formula  space group  functional  remark  result  experimental value
wurtzite cadmium oxide  -  MS-PBEl  doubtful: it includes the strain energy of another functional's geometry  formation energy from the elements -0.9 eV atom⁻¹  CdO (fcc, Fm-3m): formation enthalpy = -258.2 kJ/mol, or -1.338 eV/atom (298 K)
Fe3Pd5  P4/mmm, tetragonal  DFT (PBEsol)  -  incompressibility 196 GPa  -